At the r2SCAN+rVV10 level, La1 Mn1 P1 S1 (space group P4/nmm, No. 129) shows a magnetic moment of 0.47 μB per atom.

At the DFT (PBEsol) level, Co1 Cu2 (space group Fm-3m, No. 225) shows a magnetic moment of 0.53 μB per atom.